[transition-state theory on ωB97M-V//r2SCAN+rVV10] methylated a-SiO₂ (SiOCH model) with 2.8 Si-CH₃ and 1.4 OH per nm², bis(tert-butylimido)bis(dimethylamido)molybdenum adsorbed, 10 Pa gas pressure, 1.45 nm² cell (remark: not checked against measurements; one patch of a glass that a learned potential made; the slab may have a lower form): log₁₀ of the equilibrium fractional surface coverage of the undissociated molecule at 250 °C, reactions excluded = -6.3